Computed values

When MnF6 [P-1] is calculated with r2SCAN+U, the formation energy is -1.58 eV/atom.
When the (51-2) surface of Cu13Ga2 [C2/m] is calculated with r²SCAN, the work function is 4.84 eV.
We ran HSE on Na3Sc(BO3)2 [P21/c] and found that its calculated least direct gap is 5.56 eV.
We ran r²SCAN on ScPt2B(11-22) surface [P6222] and found that its surface energy is 1.86 J/m2.
We ran r2SCAN+rVV10 on Te3Se [C2/m] and found that its density is 6.48 g/cm³, its energy above competing phases is 98 meV/atom, its cohesive energy is 2.47 eV/atom and its states at Fermi level is 0.51 per eV per atom.
We ran r²SCAN on Mn3GeC [Pm-3m] and found that its shear modulus is 62 GPa and its Young's modulus is 154 GPa.
When rocksalt potassium chloride is calculated with HSE, the calculated least direct gap is 6.50 eV. As measured, KCl (Fm-3m) has a band gap of 8.5 eV (NaCl type).
When MnV2O5 [Cmcm] is calculated with HSE, the calculated band gap is 2.34 eV.
When Y3O [R-3c] is calculated with r²SCAN, the largest atomic moment is 0.15 μB, the magnetisation is 0.00 T and the size of the spin polarisation at Fermi level is 0.00 %.
When Ca3(BO3)As [P63/mmc] is calculated with r²SCAN, the density is 3.12 g/cm³, the energy above competing phases is -28 meV/atom and the cohesive energy is 5.61 eV/atom.
When HfPdAs [P-62m] is calculated with r²SCAN, the net magnetic moment is 0.00 μB/atom.
We ran r2SCAN+rVV10 on GeAsSe [C2/m] and found that its shear modulus is 17 GPa and its Young's modulus is 42 GPa.